Simulation summary

| Formula | System | Functional | Remark | Result |
|---|---|---|---|---|
| pristine (10-10) face of GaN | ordered monolayer of the alcohol C4H10O (R-OH → RO* + H*, R = butyl, H* on a surface anion), areal density 2.43 nm⁻², 2-molecule supercell | rev-vdW-DF2 | not checked against measurements | reaction energy per molecule (from the uncoated surface and the gas, negative if favourable) -2.65 eV; reaction energy per area (from the uncoated surface and the gas, negative if favourable) -6.5 eV/nm² |
| (111) face of bare platinum | ordered monolayer of the phosphonic acid C6H7O3P (R-PO(OH)2 → RPO3* + H2, R = phenyl), areal density 3.75 nm⁻², 1-molecule supercell | BEEF-vdW on rev-vdW-DF2 geometries | not checked against measurements | reaction energy per molecule (from the uncoated surface and the gas, negative if favourable) 0.38 eV; work function of the uncoated surface 5.92 eV |
| (111) face of bare iridium | ordered monolayer of the carboxylic acid C11H5F17O2 (R-COOH → RCOO* + ½ H2, R = 1H,1H,2H,2H-perfluorodecyl), areal density 2.24 nm⁻², 1-molecule supercell | r²SCAN+rVV10 on rev-vdW-DF2 geometries | not checked against measurements; a thicker slab probably binds a little more strongly | reaction energy per molecule (from the uncoated surface and the gas, negative if favourable) -1.60 eV |
| (111) face of bare aluminum | ordered monolayer of the carboxylic acid C7HF5O2 (R-COOH → RCOO* + ½ H2, R = pentafluorophenyl), areal density 3.63 nm⁻², 2-molecule supercell | r²SCAN+rVV10 on rev-vdW-DF2 geometries | not checked against measurements; a thicker slab binds a little more weakly | reaction energy per molecule (from the uncoated surface and the gas, negative if favourable) -2.35 eV |
| unpassivated (110) face of rutile-structured SnO2 | ordered monolayer of the sulfonic acid C18H38O3S (R-SO3H → RSO3* + H*, R = octadecyl, H* on a surface anion), areal density 4.66 nm⁻², 2-molecule supercell | optB88-vdW on rev-vdW-DF2 geometries | not checked against measurements; sensitive to the slab's thickness; not every molecule is bonded to the surface | reaction energy per molecule (from the uncoated surface and the gas, negative if favourable) -4.30 eV |
| pristine (010) surface of β-Ga2O3 | ordered monolayer of the alcohol C8H18O (R-OH → RO* + H*, R = octyl, H* on a surface anion), areal density 2.91 nm⁻², 2-molecule supercell | rev-vdW-DF2 | not checked against measurements; the uncoated surface has a lower, rebuilt form; includes a rearrangement of the surface | reaction energy per molecule (from the uncoated surface and the gas, negative if favourable) -2.49 eV; reaction energy per area (from the uncoated surface and the gas, negative if favourable) -7.2 eV/nm² |
| (0001) face of bare cobalt | ordered monolayer of the phosphonic acid C10H6F17O3P (R-PO(OH)2 → RPO3H* + ½ H2, R = 1H,1H,2H,2H-perfluorodecyl), areal density 3.17 nm⁻², 1-molecule supercell | r²SCAN+rVV10 on rev-vdW-DF2 geometries | not checked against measurements | reaction energy per molecule (from the uncoated surface and the gas, negative if favourable) -2.58 eV; work function of the uncoated surface 5.11 eV |
| bare tetragonal SrTiO3(001), TiO2-ended | ordered monolayer of the carboxylic acid C9H18O2 (R-COOH → RCOO* + H*, R = octyl, H* on a surface anion), areal density 4.95 nm⁻², 3-molecule supercell | r²SCAN+rVV10 on rev-vdW-DF2 geometries | not checked against measurements | reaction energy per molecule (from the uncoated surface and the gas, negative if favourable) -2.57 eV |
| (110) face of bare tantalum | ordered monolayer of the thiol C11H24S (R-SH → RS* + ½ H2, R = undecyl), areal density 4.35 nm⁻², 1-molecule supercell | BEEF-vdW on rev-vdW-DF2 geometries | not checked against measurements | reaction energy per molecule (from the uncoated surface and the gas, negative if favourable) -3.22 eV; work function of the uncoated surface 5.01 eV |
| (111) face of bare silver | ordered monolayer of C6H6O (R-OH → RO* + ½ H2, R = phenyl), areal density 3.97 nm⁻², 2-molecule supercell | rev-vdW-DF2 | not checked against measurements | reaction energy per molecule (from the uncoated surface and the gas, negative if favourable) -0.17 eV; reaction energy per area (from the uncoated surface and the gas, negative if favourable) -0.7 eV/nm²; work function of the uncoated surface 4.79 eV |
| (111) face of bare gold | ordered monolayer of the alkyne C14H26 (R-C≡CH → RCC* + ½ H2, R = dodecyl), areal density 4.58 nm⁻², 1-molecule supercell | r²SCAN+rVV10 on rev-vdW-DF2 geometries | not checked against measurements; without the herringbone reconstruction | reaction energy per molecule (from the uncoated surface and the gas, negative if favourable) -0.83 eV; work function of the uncoated surface 5.25 eV |
| bare NiAl(110) | ordered monolayer of the phosphonic acid C11H25O3P (R-PO(OH)2 → RPO3H* + ½ H2, R = undecyl), 4.33 molecules per nm², 1 per cell | optB88-vdW on rev-vdW-DF2 geometries | not checked against measurements | reaction energy per molecule (from the uncoated surface and the gas, negative if favourable) -3.75 eV |